Computed values

With hybrid DFT (HSE06), we obtain for AgBa$_{2}$O$_{2}$Cl [R-3m] a calculated lowest direct bandgap of 4.06 eV.